Simulation summary

- the gas-phase ligand exchange Ir(acac)(cod) + BCl3 → Ir(cod)Cl + BCl2OC(CH3)(CHC(CH3)(O)), acac: acetylacetonate, cod: 1,5-cyclooctadiene: ωB97X-D3(BJ) Ir-Cl bond length in the first product (bond formed by the reaction) 2.29 Å, Mayer bond order of the new Ir-Cl bond in the first product 0.84, net atomic charge of Ir in the first product by Hirshfeld partitioning 0.24 e, length of the newly formed B–O bond in the second product 1.50 Å, B-O Mayer BO (bond formed, product 2) 1.82, q(B) (Hirshfeld, second product) 0.14 e